Calculated properties

formula & system & method & remark & result \\
\hline
clean (-111) face of HfO2 in the monoclinic phase & Cl atom (bonded to Hf of the surface) of reacted HCl (split into Cl (on Hf) and H (on O)), adsorbed at a surface density of 0.76 × 10¹⁴ per cm² & r2SCAN ΔSCF on r2SCAN+rVV10 geometries & not checked against measurements; other products may be lower & Cl 2p3/2 binding energy shift relative to Cl bonded to H in gas-phase HCl -3.98 eV; initial-state component of the Cl 2p3/2 binding energy shift with respect to Cl bound to H in gaseous HCl -1.28 eV; electronic relaxation part of the chlorine 2p3/2 XPS shift, referenced to Cl attached to H in HCl vapour -2.70 eV \\
Ru(0001) with one hcp-bound O atom per four top-layer Ru atoms (2×2 periodicity) & Cl atom (in Cl3MoO; bonded to Mo, and to Ru of the surface; one of 2 alike) of reacted MoOCl4 (split into Cl3MoO (on O and Ru) and Cl (on Ru)), adsorbed at a surface density of 0.99 × 10¹⁴ per cm² & PBEsol ΔSCF on r2SCAN+rVV10 geometries & not checked against measurements; other products may be lower & Cl 2p3/2 binding energy plus the adsorbate-free surface's work function minus the 2p3/2 binding energy of Cl bonded to Mo in gaseous MoOCl4 -2.09 eV \\
a-Si3N4 with 4.3 NH2 sites and 4.3 NH sites per nm² of surface & Cl atom (bonded to Si; Cl-Si 2.04 Å; one of 4 alike) of intact adsorbed Si2Cl6, adsorbed at a surface density of 0.86 × 10¹⁴ per cm² & HSE06 ΔSCF on r2SCAN+rVV10 geometries & not checked against measurements; one small patch, and a learned potential made the glass; the surface is metastable, as it has a lower form & Cl 2p3/2 binding energy shift relative to Cl bonded to Si in gas-phase Si2Cl6 -2.64 eV \\
clean (10-10) surface of AlN & Cl atom (bonded to Si, and to Al of the surface; one of 2 alike) of intact adsorbed SiH2Cl2, adsorbed at a surface density of 1.08 × 10¹⁴ per cm² & PBEsol ΔSCF on r2SCAN+rVV10 geometries & not checked against measurements; at best metastable, as a reacted form is lower & Cl 2p3/2 binding energy shift relative to Cl bonded to Si in gas-phase SiH2Cl2 -0.09 eV \\